Calculated properties

formula, space group, functional, result
NiFeGaO₄, Imma, HSE, maximum absolute local magnetic moment on Fe (atomic-sphere integration) 3.83 Bohr magnetons; maximum absolute local magnetic moment on Ni (atomic-sphere integration) 1.65 Bohr magnetons
Sr₃Pd₂, R-3, r²SCAN, formation energy per atom -0.54 eV/atom